Computed values

Q: What does r2SCAN on r2SCAN+rVV10 geometries give for intact adsorbed O3 on clean (10-10) surface of β-Si3N4 (coverage 0.76 per nm²) (remark: a bond of the surface opens)?
A: The vacuum level with the adsorbate relative to that of the adsorbate-free surface is 0.25 eV.

Q: What does PBEsol on r2SCAN+rVV10 geometries give for a shorted capacitor of polar (Pca21) ZrO2 (001) between W(110) electrodes (8 cation planes thick, bcc W strained to fit the film, abrupt single-domain model, polarization counted from cubic fluorite, with 1 O added for each outermost cation at its top interface) (remark: not checked against measurements; such voltages were far off in lab checks, mostly with the wrong sign)?
A: The built-in potential at zero displacement field (top minus bottom electron barrier) is -0.13 V.

Task: estimate the rev-vdW-DF2 result for Al(hfac)(CH3)* -> Al(CH3)* + hfac* on Rh(100) (hfac: hexafluoroacetylacetonate) (remark: this method puts whole depositions too far uphill).
Answer: ΔE of reaction with adsorbates at infinite separation 0.62 eV

Task: estimate the r2SCAN ΔSCF on r2SCAN+rVV10 geometries result for a C atom (in C8H25N4Sn; bonded to 3 H and N; 1.8 Å above the adsorbate-free surface's top heavy atom; one of 2 alike) of reacted Sn(NMe2)4 (turned into C8H25N4Sn (with H from the slab, on Hf and N)) on aminated monoclinic HfO2(001), with 3.8 bridging NH2 and 3.8 bridging OH per nm² (coverage 0.95 per nm²) (remark: its lab check passed, but had no case like this; the surface is metastable, as it has a lower form; other products may be lower).
Answer: BE(C 1s) relative to E_vac of the surface prior to adsorption (single-line experimental calibration) 290.43 eV